| Compound | System | Method | Result |
|---|---|---|---|
| first intermediate of Al–O bond scission in AlF₂(H₂O)-OAl(OH)₂(H₂O) (Al₂O₃ cluster model) by aqueous HF₂⁻ | 3 further explicit waters, etchant at 1 mol/L, a path on which the metal first binds the new group; at this point: with the bond whole and a new group other than water on the metal | ωB97M-V/SMD//B3LYP-D4 | Wiberg index of the scissile Al–O bond to the leaving group 0.34; intrinsic atomic orbital partial charge on the central aluminum atom 1.51 e; leaving O atom charge (IAO) -0.89 e |
| the first transition state in the aqueous cleavage of the Al-O bond of Al(OH)2(H2O)-OAl(OH)2(H2O) (a cluster model of Al2O3) by NH3 | 3 further explicit waters, etchant at 1 mol/L, a path on which the metal first binds the new group; at this point: Al-N forms | ωB97M-V/SMD//B3LYP-D4 | Wiberg index of the scissile Al–O bond to the leaving group 0.43; intrinsic atomic orbital partial charge on the central aluminum atom 1.53 e; leaving O atom charge (IAO) -0.90 e; bond order (Wiberg) of the nascent Al–N bond 0.13 |
| third transition state in the aqueous cleavage of the Al-O bond of Al(OH)2(H2O)-OSi(OH)3 (a cluster model of a silicate of Al) by F⁻ | 3 further explicit waters, etchant at 1 mol/L, a path on which the metal first binds the new group; at this point: Al-O breaks | ωB97M-V/SMD//B3LYP-D4 | Wiberg index of the scissile Al–O bond to the leaving group 0.14; intrinsic atomic orbital partial charge on the central aluminum atom 1.51 e; leaving O atom charge (IAO) -0.89 e |
| second intermediate in the aqueous cleavage of the Al-O bond of Al(OH)2(H2O)-OSi(OH)3 (a cluster model of a silicate of Al) by HF | 3 further explicit waters, etchant at 1 mol/L, a path on which the metal first binds the new group; at this point: with the bond whole and a new group other than water on the metal | ωB97M-V/SMD//B3LYP-D4 | Wiberg index of the scissile Al–O bond to the leaving group 0.34; intrinsic atomic orbital partial charge on the central aluminum atom 1.54 e; leaving O atom charge (IAO) -0.87 e; Al–F Wiberg index for the newly created bond 0.53 |
| the second intermediate in the aqueous cleavage of the Al-O bond of Al(OH)2(H2O)-OSi(OH)3 (a cluster model of a silicate of Al) by NH2OH (by its O) | 3 further explicit waters, etchant at 1 mol/L, a path on which the metal first binds the new group; at this point: with the bond whole and a new group other than water on the metal | ωB97M-V/SMD//B3LYP-D4 | Wiberg index of the scissile Al–O bond to the leaving group 0.30; intrinsic atomic orbital partial charge on the central aluminum atom 1.45 e; leaving O atom charge (IAO) -0.87 e |
| transition state in the aqueous cleavage of the Al-O bond of Al(OH)F(H2O)-OAl(OH)2(H2O) (a cluster model of Al2O3) by water | 3 further explicit waters, in pure water, hydrolysis; at this point: Al-O breaks and H transfer | ωB97M-V/SMD//B3LYP-D4 | Wiberg index of the scissile Al–O bond to the leaving group 0.12; intrinsic atomic orbital partial charge on the central aluminum atom 1.57 e; leaving O atom charge (IAO) -0.93 e |